DFT results

When GaAs/AlAs0.0625P0.75Sb0.1875 on GaAs(001) is calculated with HSE06 + SOC (remark: the electron barrier from the first layer into the second and hole barrier from the first layer into the second missed their lab checks), the conduction band offset Ec(second layer) − Ec(first layer) is -0.128 eV.

When the In0.5625Al0.4375P/AlAs heterojunction, coherently strained to (110)-oriented GaAs is calculated with HSE06 + SOC, the conduction band offset Ec(second layer) − Ec(first layer) is -0.068 eV.

We ran HSE06 + SOC on the Al0.125Ga0.875As/AlAs heterojunction, coherently strained to (001)-oriented GaAs and found that its conduction band offset Ec(second layer) − Ec(first layer) is -0.021 eV.

We ran HSE06 + SOC on the GaN/In0.3125Al0.4375Ga0.25N heterojunction, coherently strained to (0001)-oriented ZnO and found that its conduction band offset Ec(second layer) − Ec(first layer) is -0.315 eV.

We ran HSE06 + SOC on AlP0.4375Sb0.5625/In0.375Al0.625As on InP(001) (remark: the electron barrier from the first layer into the second and hole barrier from the first layer into the second missed their lab checks) and found that its conduction band offset Ec(second layer) − Ec(first layer) is -0.086 eV.

When GaAs/In0.4375Al0.5Ga0.0625P on GaAs(001) is calculated with HSE06 + SOC, the conduction band offset Ec(second layer) − Ec(first layer) is 0.173 eV.

We ran HSE06 + SOC on the GaN/In0.25Al0.75N heterojunction, coherently strained to (0001)-oriented Mg0.0625Zn0.9375O (remark: the electron barrier from the first layer into the second missed its lab check) and found that its conduction band offset Ec(second layer) − Ec(first layer) is 0.110 eV.

When the In0.4375Al0.5625P/AlP0.6875Sb0.3125 heterojunction, coherently strained to (001)-oriented In0.5625Al0.4375P is calculated with HSE06 + SOC (remark: the electron barrier from the first layer into the second and hole barrier from the first layer into the second missed their lab checks), the conduction band offset Ec(second layer) − Ec(first layer) is -0.100 eV.

When the In0.25Ga0.75P0.375Sb0.625/AlP0.3125Sb0.6875 heterojunction, coherently strained to (110)-oriented AlP0.3125Sb0.6875 is calculated with HSE06 + SOC, the conduction band offset Ec(second layer) − Ec(first layer) is 0.264 eV and the computed Eg(first layer) is 0.796 eV.

When the InAs0.6875Sb0.3125/GaSb heterojunction, coherently strained to (001)-oriented InAs0.6875Sb0.3125 is calculated with HSE06 + SOC, the conduction band offset Ec(second layer) − Ec(first layer) is 0.596 eV and the computed Eg(first layer) is 0.073 eV.

When the InAs0.6875Sb0.3125/InAs0.875Sb0.125 heterojunction, coherently strained to (001)-oriented InAs is calculated with HSE06 + SOC, the conduction band offset Ec(second layer) − Ec(first layer) is -0.105 eV, the computed Eg(first layer) is 0.099 eV and the computed Eg(second layer) is 0.189 eV.

We ran HSE06 + SOC on Al0.1875Ga0.8125P0.6875Sb0.3125/Ge on Ge(110) (remark: this method failed a lab check: barrier for electrons) and found that its conduction band offset Ec(second layer) − Ec(first layer) is -0.308 eV.

We ran HSE06 + SOC on In0.25Al0.75As0.625P0.375/InP on InP(001) and found that its conduction band offset Ec(second layer) − Ec(first layer) is -0.397 eV.

We ran HSE06 + SOC on the In0.4375Al0.375Ga0.1875P/GaAs heterojunction, coherently strained to (001)-oriented GaAs and found that its conduction band offset Ec(second layer) − Ec(first layer) is -0.227 eV.

When the InAs0.4375P0.5625/InP0.6875Sb0.3125 heterojunction, coherently strained to (001)-oriented GaSb is calculated with HSE06 + SOC, the conduction band offset Ec(second layer) − Ec(first layer) is 0.172 eV and the computed Eg(second layer) is 0.573 eV.

When GaAs0.5625Sb0.4375/Al0.4375Ga0.5625P0.5625Sb0.4375 on InP(001) is calculated with HSE06 + SOC (remark: the electron barrier from the first layer into the second and hole barrier from the first layer into the second missed their lab checks), the conduction band offset Ec(second layer) − Ec(first layer) is 0.321 eV.

When the GaAs/In0.1875Al0.8125As0.5P0.5 heterojunction, coherently strained to (001)-oriented GaAs is calculated with HSE06 + SOC, the conduction band offset Ec(second layer) − Ec(first layer) is 0.083 eV.

We ran HSE06 + SOC on InAs/In0.1875Al0.0625Ga0.75As0.375Sb0.625 on InAs(001) and found that its conduction band offset Ec(second layer) − Ec(first layer) is 0.560 eV and its computed Eg(second layer) is 0.423 eV.